{"compound": "BaLa2Zn2", "space_group": "Cmmm", "method": "PET-OMat-S (machine-learned potential)", "polycrystalline shear modulus in the Voigt-Reuss-Hill approximation [GPa]": 9.07, "Young's modulus (Voigt–Reuss–Hill average) [GPa]": 21.92, "Poisson's ratio ν_H in the Hill approximation": 0.209, "speed of sound (longitudinal, polycrystalline) [km/s]": 2.139, "transverse acoustic velocity v_T in polycrystalline form [km/s]": 1.298, "Debye temperature from elastic constants [K]": 132.2}
{"compound": "SnPb3Ge8", "space_group": "Cm", "method": "r²SCAN", "volume per atom [A^3/atom]": 28.0}
{"compound": "In2BiSbS6", "space_group": "Pmn21", "system": "+1.5% biaxial strain in the (100) plane", "method": "MACE-MPA-0 (machine-learned potential)", "strain energy per atom [meV/atom]": 1.350, "average in-plane normal stress (+ tensile, − compressive) [GPa]": 0.528}
{"compound": "NbCu5", "space_group": "Cmmm", "method": "GGA-PBEsol", "remark": "without LO-TO splitting", "highest Γ-point phonon frequency [cm⁻¹]": 255}